With hybrid DFT (HSE06), we obtain for Al₃As₈Ga₅ in P-4 a theoretical E_g of 1.81 eV.
With DFT (r2SCAN), we obtain for CsF₁₃Zr₃ in P6₃mc a theoretical E_g of 6.42 eV.
With r²SCAN+rVV10, we obtain for BeCd₂HgTe₄ in Cmc2₁ a theoretical E_g of 1.14 eV.
With hybrid DFT (HSE06), we obtain for (CH₃Cl)₂(Cl₂) in P2₁/c a theoretical E_g of 4.39 eV.
With DFT (r2SCAN), we obtain for Ga₂RhV in P-3m1 a theoretical E_g of 0.00 eV.
With r²SCAN+rVV10, we obtain for Ag2CuPO4 in P21/m a theoretical E_g of 0.76 eV.
With DFT (r2SCAN), we obtain for TiCrSi2 in Pmn21 a theoretical E_g of 0.00 eV.
With hybrid DFT (HSE06), we obtain for AgNaPdSe₂ in Cmc2₁ a theoretical E_g of 0.44 eV.
With r²SCAN+rVV10, we obtain for Cs10MoAs14O3SI2 in P1 (no spin) a theoretical E_g of 0.81 eV.
With r²SCAN+rVV10, we obtain for Au2SnMoS6 in P1 a theoretical E_g of 0.69 eV.
Calculations on MgMoF8 in P-3 with HSE06+D3 yield a theoretical E_g of 5.56 eV.
With hybrid DFT (HSE06), we obtain for AsGaGe₂ in R3m a theoretical E_g of 0.93 eV.
With hybrid DFT (HSE06), we obtain for Cs4CuGaSe4 in I222 a theoretical E_g of 2.64 eV.
Calculations on AlMnO₅Zr in Cmc2₁ with hybrid DFT (HSE06) yield a theoretical E_g of 3.48 eV.
With DFT (r2SCAN), we obtain for KBa2RuNb2O9 in P2/m a theoretical E_g of 0.00 eV.
With r²SCAN+rVV10, we obtain for O₄Se₂TeZn₃ in P1 (non-spin-polarized) a theoretical E_g of 1.11 eV.
Calculations on Be₄MnO₅ in Cmc2₁ with r²SCAN+U yield a theoretical E_g of 3.32 eV.
With DFT (r2SCAN), we obtain for Ca₂In₂O₅ in Pnma a theoretical E_g of 1.84 eV.
Calculations on CsGeI3 in P212121 with hybrid DFT (HSE06) yield a theoretical E_g of 3.29 eV. Experiment gives CsGeI3 (R3m) a band gap of 1.53 eV.
With DFT (r2SCAN), we obtain for As₂MnNi₂Y in P-3m1 a theoretical E_g of 0.00 eV.
Calculations on Co₂Hf₂N₅Nb in P1 with DFT (r2SCAN) yield a theoretical E_g of 0.39 eV.
With DFT (r2SCAN), we obtain for Cl₇TlYbZn in P-1 a theoretical E_g of 0.00 eV.
With hybrid DFT (HSE06), we obtain for beta-silver cadmium iodide in I-42m a theoretical E_g of 2.82 eV.
With hybrid DFT (HSE06), we obtain for H₂HfMgO₄ in P2₁/c a theoretical E_g of 6.43 eV.